DFT results

## hydroxylated hexagonal La2O3(0001), with 10.0 OH per nm², Ta atom (in C8H24N4Ta; bonded to 4 N, and to 2 O of the surface) of the adsorbed product of the step O-H* + Ta(NMe2)5 → O-Ta(NMe2)4* + HNMe2, coverage 0.83 per nm²
r²SCAN ΔSCF on r²SCAN+rVV10 geometries results
remark: its lab check passed, but had no case like this; one of several forms of this termination; the surface is metastable, as it has a lower form; its calibration, in a metal, may not carry over; the product may have lower forms; a little less sure, as it converged slowly; less sure for a transition metal in a compound
Ta 4f7/2 BE (vs. E_vac of the adsorbate-free surface, one-point calibration to experiment): 28.38 eV

## bare Ta(110) surface, surface Ta atom (bonded to H and 10 Ta; level with the adsorbate-free surface's top heavy atom; one of 2 alike) beside reacted MgCp2 (split into C10H8Mg (on Ta) and 2 × H (on Ta)), adsorbate coverage of 0.81 per nm²
r²SCAN ΔSCF on r²SCAN+rVV10 geometries results
remark: its lab check passed, but had no case like this; other products may be lower
binding energy of the Ta 4f7/2 photoemission line (zero at the Fermi level, calibrated using one measured line): 21.95 eV
Ta 4f7/2 core-level shift with respect to the substrate line: 0.38 eV
initial-state contribution to the Ta 4f7/2 core-level shift relative to the substrate peak: 0.46 eV
Ta 4f7/2 XPS shift due to final-state effects, measured from the substrate's own peak: -0.08 eV

## clean (-111) face of HfO2 in the monoclinic phase, Ta atom (in C8H24N4Ta; bonded to 4 N, and to 2 O of the surface) of the adsorbed product of the step Ta(NMe2)5 → Ta(NMe2)4* + NMe2*, adsorbate coverage of 0.76 per nm²
PBEsol ΔSCF on r²SCAN+rVV10 geometries results
remark: its lab check passed, but had no case like this; its calibration, in a metal, may not carry over; the product may have lower forms; less sure, as electrons probably drifted into a level that the hole pulls down; less sure for a transition metal in a compound
Ta 4f7/2 BE (vs. E_vac of the adsorbate-free surface, one-point calibration to experiment): 30.29 eV

## bare GaAs(110), Ta atom (bonded to 5 N, and to As of the surface) of intact adsorbed Ta(NMe2)5, coverage 0.74 per nm²
PBEsol ΔSCF on r²SCAN+rVV10 geometries results
remark: its lab check passed, but had no case like this; its calibration, in a metal, may not carry over; less sure for a transition metal in a compound
Ta 4f7/2 BE (vs. E_vac of the adsorbate-free surface, one-point calibration to experiment): 29.15 eV